| Formula | Symmetry | Functional | Maximum refractive index n over all polarization directions | Mean Born dynamical charge on Sn [e] |
|---|---|---|---|---|
| lead tin telluride (Pb4SnTe5) | R-3m | derived from perturbation theory for the dielectric response (r²SCAN) | 5.18 | 6.16 |